formula	symmetry	case	functional	result
TiRhCoGa	F-43m	-	GGA-PBEsol	density 8.930 g/cm³; mean distance to the nearest neighbour 2.565 Å; lattice constant a 5.923 Å; mean distance from the Ga site to its 8 nearest neighbours 2.565 Å
Co6AgAl2	Fmmm	-	GGA-PBEsol	density 8.155 g/cm³; mean distance to the nearest neighbour 2.408 Å; lattice constant a 3.704 Å; lattice constant b 10.15 Å; lattice constant c 11.16 Å; mean distance from the Co site to its first shell of neighbours 2.569 Å
LiSb₃O₈	P2₁/c, #14	-	r2SCAN meta-GGA	density 6.221 g/cm³; mean distance to the nearest neighbour 1.961 Å; lattice constant a 7.335 Å; lattice constant b 5.079 Å; lattice constant c 14.99 Å; β of the conventional cell 107.0 °
KGaGeO4	I-4	I-4 order with 33% unlike pairs	r2SCAN meta-GGA	density 3.541 g/cm³; mean distance to the nearest neighbour 1.883 Å; lattice constant a 5.521 Å; lattice constant c 22.66 Å
Mg₂ZrMoN₄	P2/m, #10	-	r2SCAN meta-GGA	density 5.712 g/cm³; mean distance to the nearest neighbour 2.173 Å; lattice constant a 5.357 Å; lattice constant b 3.075 Å; lattice constant c 5.449 Å; β of the conventional cell 109.1 °
CaYSe₂	Imma, #74	-	r2SCAN meta-GGA	density 4.811 g/cm³; mean distance to the nearest neighbour 2.905 Å; lattice constant a 8.222 Å; lattice constant b 11.65 Å; lattice constant c 8.268 Å
Ga₂InP₃	P3m1, #156	-	GGA-PBEsol	density 4.406 g/cm³; mean distance to the nearest neighbour 2.389 Å; lattice constant a 3.944 Å; lattice constant c 19.43 Å; mean distance from the In site to its 4 nearest neighbours 2.492 Å
MnCo₂In	Fm-3m, #225	-	r2SCAN meta-GGA	density 8.825 g/cm³; mean distance to the nearest neighbour 2.600 Å; lattice constant a 6.004 Å; mean distance from the In site to its 8 nearest neighbours 2.600 Å